Computed values

According to r²SCAN+rVV10, the band of the antisymmetric Hf-O stretch of O bonded to three Hf (mixed with the skeletal bend at Hf bonded to Cl and four O; Hf-O stretch of O bonded to two Hf; the 2nd highest in wavenumber of 3 such; one mode per cell) at the reacting site after the step O-H* + (O)2HfCl2* → (O)3HfCl* + HCl (earlier: HfCl4 binds at O-H and loses Cl as HCl, then the grafted group loses Cl as HCl to another O-H; one surface proton had also moved) on hydroxylated m-HfO2(001) (7.6 μ-OH per nm²) (1.1 nm² cell) (remark: the product may have lower forms) has a mean internuclear distance r of the bonds taking part in the stretch of 2.090 Å and a Cartesian IFC between the bonded atoms in the bond direction of 6.5 eV/Å². At the PBEsol level, the band of the O-H stretch of weakly hydrogen-bonded OH bonded to Hf and Si (one mode per cell) at the reacting site after the step Hf-O-H* + TiCl4 → Hf-O-TiCl3* + HCl (earlier: HfCl4 binds at O-H and loses Cl as HCl, then H2O replaces the grafted group's Cl with OH, releasing HCl (three times)) on α-cristobalite SiO2(101) with 4.9 single silanols per nm² (1.6 nm² cell) (remark: the product may have lower forms) shows a mean internuclear distance r of the bonds taking part in the stretch of 0.992 Å. At the r²SCAN+rVV10 level, the band of the antisymmetric N-C stretch of CH3 bonded to N (mixed with the rock of CH3 bonded to N; 3 modes per cell) at the reacting site after the step O-H* + Hf(NMe2)4 → O-Hf(NMe2)3* + HNMe2 on OH-functionalized 4H-SiC(0001) with one group per top-layer Si atom (1.0 nm² cell) (remark: an idealized termination; the product may have lower forms) shows a mean internuclear distance r of the bonds taking part in the stretch of 1.452 Å, a Cartesian IFC between the bonded atoms in the bond direction of 19.7 eV/Å² and an assigned motion's contribution to the vibrational band of 62 %. At the PBEsol level, the band of the Hf-N stretch of NH2 bonded to Hf and N (mixed with the symmetric Hf-N stretch of NH2 bonded to Hf and Si; one mode per cell) at the reacting site after the step N-HfCl3* + N2H4 → N-HfCl2(NHNH2)* + HCl (earlier: HfCl4 binds at N-H and loses Cl as HCl) on (0001) surface of β-Si3N4 bearing 6.0 NH2 and 6.0 NH per square nanometer (1.5 nm² cell) (remark: the product may have lower forms) shows a mean internuclear distance r of the bonds taking part in the stretch of 2.285 Å. At the rev-vdW-DF2 level, the band of the symmetric C-H stretch of CH2 bonded to C and three Ru (one mode per cell) at the reacting site after the step ZnEt* → Zn* + Et* (earlier: ZnEt2 dissociates at its bond to Et) on pristine Ru(0001) slab (1.0 nm² cell) (remark: the product may have lower forms) shows a mean internuclear distance r of the bonds taking part in the stretch of 1.163 Å. According to PBEsol, the band of the O-H stretch of hydrogen-bonded OH bonded to two Zr (3 modes per cell) at the reacting site before the step O-H* + MoO2Cl2 → O-MoO2Cl* + HCl on hydroxylated m-ZrO2(001) (7.5 μ-OH per nm²) (1.1 nm² cell) has a mean internuclear distance r of the bonds taking part in the stretch of 0.994 Å. At the rev-vdW-DF2 level, the band of the N-C stretch of CH3 bonded to N (mixed with the C-C stretch of CH3 bonded to C; 3 modes per cell) at the reacting site after the step Si-H* + Hf(NEtMe)4 → Si-Hf(NEtMe)3* + HNEtMe on Si0.5Ge0.5(100)-(2×1), with one H on each dimer atom (1.2 nm² cell) (remark: one random arrangement of the alloy; the product may have lower forms) shows a mean internuclear distance r of the bonds taking part in the stretch of 1.458 Å. According to r²SCAN+rVV10, the band of the antisymmetric Mo-N stretch of N bonded to two C and two Mo (mixed with the skeletal bend at N bonded to two C and two Mo; one mode per cell) at the reacting site before the step NMe2* + H* → HNMe2 (earlier: HNMe2 dissociates at a bond to H) on pristine Mo(110) slab (1.1 nm² cell) has a mean internuclear distance r of the bonds taking part in the stretch of 2.198 Å, a Cartesian IFC between the bonded atoms in the bond direction of 5.8 eV/Å² and an assigned motion's contribution to the vibrational band of 41 %.